DFT results

Calculations on a surface Ga atom (bonded to 3 N, and to 2 F of the adsorbate; 1.8 Å below the adsorbate-free surface's top heavy atom) beside reacted MoF6 (turned into F6MoO (with O from the slab, on Ga)) on GaN(0001) slab with a mixed top termination of 75% Ga–OH and 25% Ga–H2O (0.95 nm⁻² coverage) with r2SCAN on r2SCAN+rVV10 geometries (remark: the slab has an unscreened polarization field; the surface is metastable, as it has a lower form; other products may be lower) yield a Bader charge of Ga (ground state) of 1.78 e and a Bader charge of Ga (with the core hole, counting its charge) of 2.12 e.

With r2SCAN on r2SCAN+rVV10 geometries, we obtain for a surface Ga atom (bonded to 3 As, and to C of the adsorbate; 0.3 Å below the adsorbate-free surface's top heavy atom) beside intact adsorbed hexafluorobutadiene on bare GaAs(110) (coverage 0.74 per nm²) a Bader charge of Ga (ground state) of 0.84 e and a Bader charge of Ga (with the core hole, counting its charge) of 0.82 e.

With r2SCAN on r2SCAN+rVV10 geometries, we obtain for a surface Ga atom (bonded to 4 O; 0.7 Å below the adsorbate-free surface's top heavy atom) beside reacted AsH3 (split into AsH2 (on Ga) and H (on O)) on adsorbate-free β-Ga2O3(010) (0.73 nm⁻² coverage) (remark: the surface is metastable, as it has a lower form; other products may be lower) a Bader charge of Ga (ground state) of 1.87 e and a Bader charge of Ga (with the core hole, counting its charge) of 2.23 e.

With r²SCAN, we obtain for the magnesium-silicon pair (Mg_Ga–Si_Ga) in gallium(III) phosphide (defect charge of 0) a Bader charge of Ga (mean over 2 atoms 5.1 Å from the defect's centre) of 0.80 e and a Bader charge of Ga (one atom 5.8 Å from the defect's centre) of 0.80 e.